First-principles data

Compound & Symmetry & System & Theory & Remark & Result \\
\hline
bare NiSi(010), in the setting Pnma, whose b is the shortest axis & - & C atom (in C4H10AlO; bonded to H, O and 2 C) of reacted AlMe2(OiPr) (split into C4H10AlO (on Ni and Si) and CH3 (on Si)), coverage 0.44 per nm² & PBEsol ΔSCF on r²SCAN+rVV10 geometries & its lab check passed, but had no case like this; the thin slab distorts; the surface is metastable, as it has a lower form; other products may be lower & carbon 1s electron binding energy below the Fermi level after calibration against a single experimental peak 286.79 eV \\
initially clean a-InGaZnO$_{4}$ after O → 2 F exchange at 0.9 O sites per nm² & - & reaction O(surface) + F2(g) → 2 F(surface) + 1/2 O2(g), 1.16 nm² surface cell & RPBE//r²SCAN+rVV10 & not checked against measurements; one patch of a glass that a learned potential made & integral reaction energy at this coverage, averaged from zero coverage -4.21 eV \\
adsorbate-free W (110) facet & - & C atom (bonded to 2 H, C and Ru; one of 2 alike) of intact adsorbed tricarbonyl(2,3-dimethylbutadiene)ruthenium, adsorbed at a surface density of 0.88 × 10¹⁴ per cm² & RPBE ΔSCF on r²SCAN+rVV10 geometries & its lab check passed, but had no case like this; at best metastable, as a reacted form is lower & carbon 1s electron binding energy below the Fermi level after calibration against a single experimental peak 283.74 eV \\
180-degree domain wall on (11$\bar{2}$0) in R3c-phase LiTaO$_{3}$ & - & ferroelectric Y wall, ε$_{11}$ = ε$_{22}$ = -3% (3 ∥ polar axis) & r²SCAN+rVV10 & - & domain wall width 2ξ from a tanh fit 2.7 angstrom \\
Al$_{2}$O$_{3}$/GaN(0001) & - & O atom (bonded to 3 Al at 1.81 to 1.85 Å; 2.6 Å from the defect's centre; 5.0 Å into the amorphous Al2O3 from the interface at the Ga face (0001) of GaN) at an O vacancy (charge +2; 3.6 Å into the amorphous Al2O3 from the interface at the Ga face (0001) of GaN) in a stack & HSE06 ΔSCF & atoms' shifts narrowly missed their lab check; one small model of the interface; the glass has partly ordered; includes a wider rearrangement of the stack & O 1s core-level shift relative to the same atom in the defect-free structure 1.42 eV \\
gaseous Ru(acac)2(CO)2 & - & name: bis(acetylacetonato)dicarbonylruthenium & ωB97X-D3(BJ) & - & smallest angle subtended at ruthenium by two bonded oxygen atoms 84 °; max. bond angle O-Ru-O 175 ° \\
amorphous In-Ga-Zn-O (In:Ga:Zn = 2:1:2) & - & In atom (bonded to 6 O; 2.88 Å from the defect) at interstitial H (charge -1; as a hydroxyl; nearest metals Ga at 2.3 Å, In at 2.4 Å, In at 2.6 Å, Zn at 2.7 Å and In at 2.9 Å) & r2SCAN & such values missed their lab check, which had only other elements; a learned potential made the glass; metals trap two of the electrons, and in HSE06 such forms are almost never as stable as charge +1 & indium-115 quadrupolar coupling C_Q 154 MHz; EFG asymmetry parameter η 0.30 \\
[Ti(C$_{2}$H$_{3}$O$_{2}$)(OH)$_{3}$(H$_{2}$O)](aq) & - & distorted octahedral, singlet, ligand bound by 2 carboxyl O; ligand, in any protonation state: acetate & B3LYP-D4/C-PCM with no outer waters & - & max. harmonic vib. freq. 3830 cm⁻¹ \\
a 2-atom Rh cluster on α-cristobalite SiO2(101) with 4.9 single silanols per nm² & - & lowest form found, unreacted with the surface & HSE06+D3(BJ)//r²SCAN+rVV10 & the same calculation in r2SCAN+rVV10 missed its lab check; may include a change of the surface itself; rests on an intact structure that is metastable against reacting with the surface & energy per atom to break the cluster up completely into isolated adatoms on the surface 0.51 eV; energy to remove one atom from the cluster as an isolated adatom 1.03 eV \\
α-Al2O3 & R-3c & Hf on Al's site next to interstitial H, charge -1, C1 but nearly C3 symmetry, local vibrational mode: the 2nd highest of 3 & r2SCAN & - & Δω$_{harm}$ (H→D at the defect) -313.8 cm⁻¹; harmonic H/D frequency ratio with the defect's H replaced by D 1.349; Δω$_{harm}$ (¹⁶O → ¹⁸O at an O site 2.11 Å from the defect H) -2.2 cm⁻¹ \\
bare (111) face of copper & - & reaction Ru(tmm)(CO)3 → Ru(tmm)(CO)2* + CO* (Ru(tmm)(CO)3 = tricarbonyl(trimethylenemethane)ruthenium) at a full inhibitor layer of iodoethane (bound by EtI → C2H5* + I*; 2.7 per nm²), less one molecule per cell,, 1.48 nm² surface unit cell, gas-phase pressure of 10 Pa & transition-state theory on rev-vdW-DF2//r²SCAN+rVV10 & not checked against measurements; the inhibitors move aside, over an unknown barrier; with estimated vibrations & Arrhenius activation energy for reaction from the adsorbed state (250 °C) 0.45 eV; lg(k/s⁻¹) for the reaction starting from the adsorbed state, 250 °C 8.7; log10 of the reverse rate constant in s⁻¹ at 250 °C 7.9; log10 of the site-normalised forward rate (s⁻¹) at 250 °C, reverse step neglected 0.3 \\
*SiCl$_{3}$I → *SiCl$_{3}$ + *I on CoSi$_{2}$(111) (Si-terminated) & - & - & rev-vdW-DF2 & - & Si-I bond length in the transition state (breaking bond) 2.78 angstrom; ν$_{imag}$ of the transition state (magnitude, slab frozen) 83 cm⁻¹; net Bader charge on the adsorbate in the activated complex -0.14 e; zero-point energy contribution to the forward activation barrier -0.02 eV \\
gas-phase reaction Mg(NEt2)2 → MgH(NEt2) + EtN=CHMe & - & - & ωB97M-V//PBE0-D3(BJ) & not checked against measurements & reaction enthalpy ΔH$_{r}$ at T = 298 K 127.2 kJ/mol; ΔG$_{rxn}$ at 298 K and 1 bar 73 kJ/mol; ΔG$_{rxn}$ at 500 K and 1 bar 33 kJ/mol; ΔG$_{rxn}$ at 700 K and 1 bar -8 kJ/mol \\
Rh(111) surface, no adsorbates or surface termination groups & - & reaction O2 → O* + O* (dissociative adsorption), 0.99 nm² surface cell & RPBE//r²SCAN+rVV10 & not checked against measurements; its electronic state is in doubt; r2SCAN+rVV10's magnetism here may be an artefact & E$_{ads}$ before reaction (negative = bound) -0.88 eV; reaction energy from separated reactants to product -3.36 eV \\
isolated slab with 6 metal-atom layers built from bulk P21/c Hf$_{0.5}$Zr$_{0.5}$O$_{2}$ in the ($\bar{1}$11) orientation & - & Hf and Zr in alternate planes, bare, doped with 2 Gd for Hf and 1 O vacancy per 44 Å² cell, dopants in the outermost cation layer & r²SCAN+rVV10 & not checked against measurements & average effective coordination number of Gd 5.45; mean Gd–ligand bond length 2.272 angstrom; mean Bader charge q$_{B}$ of gadolinium 2.11 e; Gd–Gd nearest-neighbour separation 3.52 angstrom; d$_{min}$(Gd–V_O) 2.10 angstrom; average change in bond vectors far from the dopants 0.01 angstrom \\
bare Ru(0001) & - & reaction C5H14NSi* + NH3 → SiMe3(NMe2) + NH2* at a full inhibitor layer of (dimethylamino)trimethylsilane (bound by SiMe3(NMe2) → SiC5H14N* + ½ H2; 1.9 per nm²), 1.57 nm² cell & optB88-vdW//r²SCAN+rVV10 & r2SCAN+rVV10 missed its lab check on layers' densities and losses & E$_{TS}$ − E$_{IS}$, with the adsorbed state as initial state (IS) 1.49 eV; transition-state energy relative to the separated reactants 0.77 eV; final-state energy with products adsorbed, relative to reactants at infinite separation -0.55 eV; overall energy change of reaction from isolated reactants to isolated products 0.40 eV; byproduct desorption energy, E$_{des}$ 0.95 eV \\
ditungsten boride (W$_{2}$B) & I4/mcm & r2SCAN-optimized geometry & r2SCAN & the lattice has imaginary phonons at 295 K in one or more functionals & v$_{F}$ (Fermi-surface average) 6.40 ×10⁵ m/s \\
ZrCl$_{4}$ adsorbed on the clean, buckled-dimer Ge(100)-p(2×2) surface & - & adsorbed as the whole molecule, 0.78 per square nanometre & RPA@PBEsol//r²SCAN+rVV10 & not checked against measurements & binding energy to the surface (negative if bound) -1.15 eV \\
wurtzite gallium nitride & - & tantalum-on-gallium substitution, q = +2, w/o free-carrier scattering, directional avg. & PBEsol (partly with r²SCAN force constants) + T-matrix and Boltzmann transport & the same calculation in r2SCAN missed its lab check on dopants that give free carriers; the defect's scattering is probably a little low; from a small supercell, whose images affect the defect strongly & lattice contribution to the thermal conductivity at 300 K with 1 × 10¹⁷ defects per cm³ 224 W/m·K; lattice component of the thermal conductivity at 300 K with 1 × 10¹⁸ defects per cm³ 219 W/m·K; lattice heat conductivity for 1 × 10¹⁹ defects per cubic centimeter at 300 K 185 W/m·K; k$_{ph}$ (300 K, defect conc. 1e20 cm⁻³) 95.4 W/m·K; lattice part of the thermal conductivity at 300 K with 1 × 10²¹ defects per cm³ 32.2 W/m·K \\
porous OSG (SiCOH) with CH3/Si = 2/3 (Si$_{27}$C$_{18}$O$_{45}$H$_{54}$ cell) & - & reaction Si-O + HCl → Si-Cl + H-O of one molecule with one Si-O bond, representative scissile bond of 1.61 Å, attacked Si center 4-fold coordinated by O, departing O 2-fold by Si with a bond angle of 149° & r²SCAN+rVV10 & the glass is a bond-switching model & zero-point vibrational energy correction for the pre-reactive complex with respect to the separated molecule and glass 0.05 eV; ZPE correction to the reaction energy (from the gas-phase molecule and pristine glass) 0.14 eV \\
hafnium indium carbide MAX phase & - & r2SCAN-optimized geometry & HSE06 + Boltzmann transport with a constant mean free path & not checked against measurements & transverse ordinary magnetoresistance Δρ/ρ$_{0}$ (three-axis mean, B × mean free path = 100 T·nm) 1.3 %; transverse ordinary magnetoresistance Δρ/ρ$_{0}$ (three-axis mean, B × mean free path = 1000 T·nm) 48 %; ordinary (orbital) longitudinal magnetoresistance averaged over three axes at a field–mean-free-path product of 100 T nm 0.25 %; ordinary (orbital) longitudinal magnetoresistance averaged over three axes at a field–mean-free-path product of 1000 T nm 4.8 % \\
N on O's site near the interface of amorphous SiO$_{2}$ on amorphous InGaZnO$_{4}$ (model 2) & - & d$_{int}$ = 3.5 Å (in a-InGaZnO$_{4}$, from interface #1) & HSE06 & one site in one model; a metastable level; this method missed its lab check & Fermi level above the amorphous InGaZnO$_{4}$ VBM at which charge states +1 and 0 have equal formation energy 1.50 eV; Fermi level above the amorphous InGaZnO$_{4}$ VBM at which charge states 0 and -1 have equal formation energy 0.97 eV \\
bare (0001) face of cobalt & - & reaction Hf(NMe2)4 → C8H23HfN4* + H* (by C-H scission; Hf(NMe2)4 = tetrakis(dimethylamido)hafnium) at a full inhibitor layer of acetylacetone (enol) (bound by Hacac → C5H7O2* + ½ H2; 2.7 per nm²), 1.47 nm² surface unit cell, gas-phase pressure of 10 Pa & transition-state theory on r²SCAN+rVV10 & not checked against measurements; from a constrained structure, not a true saddle; the inhibitors move aside, over an unknown barrier; with estimated vibrations & Arrhenius activation energy for reaction from the adsorbed state (250 °C) 1.91 eV; log10 of the frequency factor for reaction of the adsorbed molecule in s⁻¹ at 250 °C 9.9; lg(k/s⁻¹) for the reaction starting from the adsorbed state, 250 °C -8.5; log10 of the probability of reaction per gas-surface collision at 250 °C -21.4 \\
SiBr$_{2}$CH$_{3}$* → CH$_{3}$* + SiBr$_{2}$* on the Si-terminated TiSi(210) surface (b < c < a) & - & - & RPBE//rev-vdW-DF2 & not checked against measurements & reaction energy E$_{rxn}$, non-interacting separate adsorbates 0.86 eV \\